Simulation summary

C8H7ONS (Pc); r2SCAN+D4; ΔHf -0.09 eV atom⁻¹
PdSr2 (P-62m); DFT-r2SCAN; total magnetic moment per atom 0.00 μB per atom
Ca3Ti4F22 (P2); r2SCAN+U; ρ_calc 2.54 g cm⁻³; decomposition energy (negative if stable) 9 meV per atom
Tl5RbS3 (Cm); DFT-HSE06; computed band gap 1.71 eV
BiLa4O4Br (Cmmm); DFT-HSE06; computed smallest direct gap 2.42 eV
CoMnFeTaO6 (P1); DFT-r2SCAN; ΔHf -2.10 eV atom⁻¹
Rb3CuSnO5 (P21/m); r2SCAN+rVV10; B0 40 GPa
Ni2CoSe2 (C2); DFT-r2SCAN; computed band gap 0.00 eV